Calculations on KLiSe [P4/nmm] with GW (G0W0 from PBE) yield a calculated energy band gap of 4.3 eV. Calculations on Si$_{7}$C [Amm2] ((010)-plane biaxial strain: -3%) with GFN1-xTB (tight binding) yield a calculated energy band gap of 0.0 eV. With HSE06, we obtain for Sc$_{2}$LaNi [P4mm] a calculated energy band gap of 0.0 eV. Calculations on NiAu$_{3}$ [P4/mmm] (under biaxial strain of -4.5% in the (001) plane, other dimensions fixed) with r²SCAN yield a calculated energy band gap of 0.0 eV.